First-principles data

Task: estimate the DFT (PBEsol) result for rhombohedral TlAsTe2 (R3m).
Answer: calculated gap between filled and empty levels 0.144 eV and calculated widest gap near the Fermi level 0.364 eV
As measured, TlAsTe2 (amorphous) has an optical gap of 0.62 eV (300 K).

Task: estimate the HSE06 hybrid DFT result for a neutral Pd-on-Ti antisite in Ti4PdS8 (I-4m2) (26-atom cell).
Answer: calculated gap between filled and empty levels 0.195 eV and calculated widest gap near the Fermi level 0.200 eV

Task: estimate the BEEF-vdW result for orthorhombic RuSbP (Pmn21).
Answer: calculated gap between filled and empty levels 0.140 eV

Q: What does r2SCAN+rVV10 give for a zinc atom occupying a silver lattice site (ZnAg) in rhombohedral AgNi2AsO6 (R3) (site fraction 1/4)?
A: The calculated gap between filled and empty levels is 0.000 eV.

Task: estimate the DFT (PBEsol) result for Si substituting for Al in InAlO2 (R-3m) (1 in 7).
Answer: calculated gap between filled and empty levels 0.000 eV

Task: estimate the DFT-LDA result for a neutral oxygen vacancy (VO) in orthorhombic Na2Pd3O4 (Immm) (36-site supercell).
Answer: calculated gap between filled and empty levels 0.190 eV

Q: What does HSE12s give for a neutral selenium vacancy (VSe) (site 2 of 3) in trigonal Pb5SnSe6 (P-3m1) (36-site supercell)?
A: The calculated gap between filled and empty levels is 0.336 eV.

Q: What does HSE06 hybrid DFT give for a silicon atom occupying an aluminum lattice site (SiAl) (next to 3 P and 1 Sb) in rhombohedral Al5PAsSb3 (R3m) (site fraction 1/20)?
A: The calculated gap between filled and empty levels is 0.000 eV.

Task: estimate the DFT-LDA result for In3GaSb4 (Cm).
Answer: calculated gap between filled and empty levels 0.000 eV

Task: estimate the HSE06 hybrid DFT result for W substituting for Y in YVO4 (C2/c) (1 in 4).
Answer: calculated gap between filled and empty levels 0.565 eV, net spin moment of the cell 3 μB and largest spin moment on one atom 0.997 μB

Q: What does HSE06 hybrid DFT give for a neutral Se vacancy (site 6 of 6) in a sheet of PdCo2Ta4Se12 (38-atom cell)?
A: The calculated gap between filled and empty levels is 0.037 eV.

Q: What does r2SCAN meta-GGA give for a nitrogen atom occupying an oxygen lattice site (NO) (site 1 of 3) in monoclinic HfAsO4F (C2/m) (site fraction 1/16)?
A: The calculated gap between filled and empty levels is 1.672 eV.

Task: estimate the RS-DDH result for Cs2GeClBr5 (I4mm).
Answer: calculated gap between filled and empty levels 3.006 eV

Q: What does HSE06 hybrid DFT give for a neutral indium vacancy (VIn) (site 1 of 3) in orthorhombic InAlPSb (Pmm2) (24-site supercell)?
A: The calculated gap between filled and empty levels is 0.000 eV.

Q: What does vdW-DF-cx give for a neutral antimony vacancy (VSb) (site 1 of 5) in monoclinic In7P2Sb5 (Cm) (42-site supercell)?
A: The calculated gap between filled and empty levels is 0.000 eV.

Q: What does DFT (PBEsol) give for a neutral fluorine vacancy (VF) in a sheet of CuF3 (32-site supercell) (remark: doubtful: two programs disagree under PBEsol)?
A: The calculated gap between filled and empty levels is 0.280 eV.